Formula & Symmetry & Method & VBM depth below vacuum [eV] \\
\hline
Sr$_{2}$Bi$_{2}$O$_{2}$Te$_{3}$(2 0 -1) surface & C2/m & r²SCAN & 5.06 \\